First-principles data

compound  system  functional  remark  highest occupied orbital energy E_HOMO of the reacted slab (vacuum level at zero, any gaseous product desorbed) [eV]  energy of the slab's lowest unoccupied state relative to the vacuum level after reaction and removal of any gas-phase product [eV]  μ_after − μ_before for the surface in this step (per cell, outward component, without any gaseous product) [e Å]
amorphous HfO2 with a surface OH density of 6.7 nm⁻²  reaction O-H* + InMe3 → O-InMe2* + CH4 (first ligand exchange), 1.19 nm² cell  r²SCAN+rVV10  one patch of a glass that a learned potential made  -5.74  -1.44  0.02